Calculated properties

According to r2SCAN+rVV10, ordered Mg$_{0.5}$Hg$_{0.5}$Br [P$\bar{3}$m1] has a ΔH$_f$ of -1.2 eV per atom.
According to DFT-r2SCAN, P2 S8 [P1] has a ΔH$_f$ of -0.1 eV per atom.